Computed values

[r²SCAN] hexagonal zinc monoxide (P6_3mc), wurtzite-type, uniaxial deformation normal to (10-10) without Poisson relaxation (remark: not checked against measurements): ideal strength under uniaxial strain (first maximum of the true stress) = 25.8 GPa, engineering tensile strain at peak stress = 16.5 %, ideal-strength-to-longitudinal-modulus ratio (σ_ideal/M) = 0.122